Simulation summary

- amorphous InGaZnO4 of low density (5.53 g/cm³), O vacancy holding one H (charge 0; as H on metal; the missing O was bonded to 1 In, 1 Ga and 2 Zn; nearest metals Ga at 1.9 Å, Zn at 2.0 Å, In at 2.2 Å, Zn at 2.7 Å and Ga at 3.5 Å): DFT-r2SCAN (remark: not checked against measurements; a learned potential made the glass; it may ionize in a larger cell; this form is never the stable one in HSE06) standard deviation of the full EPR spectrum due to In, Ga and H hyperfine splittings 674.3 mT, standard deviation σ of the entire In, Ga and H hyperfine pattern in ESR after removing the nucleus with the largest contribution 25.8 mT, participation ratio (PR) of the spin density as a fraction of a roughly 170-atom cell 0.030